{"compound": "TlBe2(BO3)F2", "space_group": "R32", "method": "DFT (r2SCAN)", "F_vib including zero-point energy at 50 K [meV per atom]": 95, "F_vib including zero-point energy at 100 K [meV per atom]": 92, "F_vib including zero-point energy at 200 K [meV per atom]": 80, "F_vib including zero-point energy at 298 K [meV per atom]": 63, "F_vib including zero-point energy at 600 K [meV per atom]": -21, "F_vib including zero-point energy at 1000 K [meV per atom]": -182}
{"compound": "Mg2Y Laves phase", "method": "DFT (r2SCAN)", "F_vib including zero-point energy at 50 K [meV per atom]": 29, "F_vib including zero-point energy at 100 K [meV per atom]": 25, "F_vib including zero-point energy at 200 K [meV per atom]": 6, "F_vib including zero-point energy at 298 K [meV per atom]": -25, "F_vib including zero-point energy at 600 K [meV per atom]": -162, "F_vib including zero-point energy at 1000 K [meV per atom]": -403}
{"compound": "CrLi2Cl4", "space_group": "C2/m", "method": "r2SCAN+U", "F_vib including zero-point energy at 50 K [meV per atom]": 33, "F_vib including zero-point energy at 100 K [meV per atom]": 30, "F_vib including zero-point energy at 200 K [meV per atom]": 12, "F_vib including zero-point energy at 298 K [meV per atom]": -17, "F_vib including zero-point energy at 600 K [meV per atom]": -146, "F_vib including zero-point energy at 1000 K [meV per atom]": -378}
{"compound": "VMgO3", "space_group": "Cmcm", "method": "r2SCAN+U", "F_vib including zero-point energy at 50 K [meV per atom]": 77, "F_vib including zero-point energy at 100 K [meV per atom]": 76, "F_vib including zero-point energy at 200 K [meV per atom]": 69, "F_vib including zero-point energy at 298 K [meV per atom]": 55, "F_vib including zero-point energy at 600 K [meV per atom]": -20, "F_vib including zero-point energy at 1000 K [meV per atom]": -175}
{"compound": "W2NaK3O8", "space_group": "C2/c", "method": "DFT (r2SCAN)", "F_vib including zero-point energy at 50 K [meV per atom]": 57, "F_vib including zero-point energy at 100 K [meV per atom]": 52, "F_vib including zero-point energy at 200 K [meV per atom]": 35, "F_vib including zero-point energy at 298 K [meV per atom]": 9, "F_vib including zero-point energy at 600 K [meV per atom]": -108, "F_vib including zero-point energy at 1000 K [meV per atom]": -320}
{"compound": "Fe4CoMgO8", "space_group": "R3m", "method": "r2SCAN+U", "F_vib including zero-point energy at 50 K [meV per atom]": 68, "F_vib including zero-point energy at 100 K [meV per atom]": 67, "F_vib including zero-point energy at 200 K [meV per atom]": 60, "F_vib including zero-point energy at 298 K [meV per atom]": 46, "F_vib including zero-point energy at 600 K [meV per atom]": -32, "F_vib including zero-point energy at 1000 K [meV per atom]": -191}
{"compound": "RhSb3", "space_group": "Im-3", "method": "DFT (r2SCAN)", "F_vib including zero-point energy at 50 K [meV per atom]": 27, "F_vib including zero-point energy at 100 K [meV per atom]": 23, "F_vib including zero-point energy at 200 K [meV per atom]": 3, "F_vib including zero-point energy at 298 K [meV per atom]": -29, "F_vib including zero-point energy at 600 K [meV per atom]": -169, "F_vib including zero-point energy at 1000 K [meV per atom]": -415}
{"compound": "HgMgTe2", "space_group": "P3m1", "method": "r2SCAN+rVV10", "F_vib including zero-point energy at 50 K [meV per atom]": 20, "F_vib including zero-point energy at 100 K [meV per atom]": 11, "F_vib including zero-point energy at 200 K [meV per atom]": -20, "F_vib including zero-point energy at 298 K [meV per atom]": -62, "F_vib including zero-point energy at 600 K [meV per atom]": -237, "F_vib including zero-point energy at 1000 K [meV per atom]": -527}
{"compound": "SnP2O6", "space_group": "Cc", "method": "DFT (r2SCAN)", "F_vib including zero-point energy at 50 K [meV per atom]": 91, "F_vib including zero-point energy at 100 K [meV per atom]": 89, "F_vib including zero-point energy at 200 K [meV per atom]": 78, "F_vib including zero-point energy at 298 K [meV per atom]": 61, "F_vib including zero-point energy at 600 K [meV per atom]": -23, "F_vib including zero-point energy at 1000 K [meV per atom]": -186}
{"compound": "Al2FeSe3S", "space_group": "P1", "method": "DFT (r2SCAN)", "F_vib including zero-point energy at 50 K [meV per atom]": 39, "F_vib including zero-point energy at 100 K [meV per atom]": 35, "F_vib including zero-point energy at 200 K [meV per atom]": 18, "F_vib including zero-point energy at 298 K [meV per atom]": -9, "F_vib including zero-point energy at 600 K [meV per atom]": -133, "F_vib including zero-point energy at 1000 K [meV per atom]": -356}
{"compound": "GeSbS", "space_group": "Pnna", "method": "r2SCAN+rVV10", "F_vib including zero-point energy at 50 K [meV per atom]": 32, "F_vib including zero-point energy at 100 K [meV per atom]": 27, "F_vib including zero-point energy at 200 K [meV per atom]": 6, "F_vib including zero-point energy at 298 K [meV per atom]": -26, "F_vib including zero-point energy at 600 K [meV per atom]": -167, "F_vib including zero-point energy at 1000 K [meV per atom]": -412}
{"compound": "Mn3Cd2O8", "space_group": "C2/m", "method": "r2SCAN+U", "F_vib including zero-point energy at 50 K [meV per atom]": 72, "F_vib including zero-point energy at 100 K [meV per atom]": 71, "F_vib including zero-point energy at 200 K [meV per atom]": 63, "F_vib including zero-point energy at 298 K [meV per atom]": 49, "F_vib including zero-point energy at 600 K [meV per atom]": -30, "F_vib including zero-point energy at 1000 K [meV per atom]": -189}